First-principles data

| compound | symmetry | functional | ΔEf [eV per atom] |
|---|---|---|---|
| AsBi2PRb4Sr4 | I4mm, no. 107 | MACE-MPA-0+D3(BJ) (machine-learned potential) | -0.70 |